DFT results

Rb2Zn2AsSb [#187] (constrained to the K2Zn2AsSb lattice) was studied in DFT-LDA, where its calculated band gap Eg equals 0.00 eV.